DFT results

- CuP in Cmcm, no spin: r2SCAN+rVV10 formation energy 0.0 eV per atom
- Bi4As2S3 in Pnma, #62: r2SCAN+rVV10 formation energy -0.2 eV per atom